First-principles data

| Formula | Space group | Functional | Remark | ΔHf [eV atom⁻¹] |
|---|---|---|---|---|
| Al4CoRh2 | P4/mmm | r²SCAN-L | - | -0.76 |
| O6Pb2SnZr | P4/mmm | SevenNet-l3i5 (machine-learned potential) | - | -1.88 |
| Hf2ZrSnS8 | C2/m | rev-vdW-DF2 | - | -1.37 |
| O6SW | Cmmm | TPSS | doubtful: it includes the strain energy of another functional's geometry | -1.08 |